Calculated properties

## 4H-SiC, Rh$_{\mathrm{C}}$, 4H polytype, Rh displaced from the quasi-cubic C site, q = -1
HSE results
remark: from a small supercell, whose images affect the defect strongly
interatomic distance from Rh to each of its 3 nearest Si among the neighbours of Rh and of its original site: 2.21 Å
longitudinal force constant between Rh and each of the 3 nearest Si atoms neighboring it or its starting site: 12.9 eV/Å²
rhodium–silicon separation for the 4th closest Si in the combined coordination environment of Rh and its unrelaxed site: 2.24 Å
Rh–Si stretching force constant for the 4th nearest Si among the neighbors of Rh and of its initial site: 12.5 eV/Å²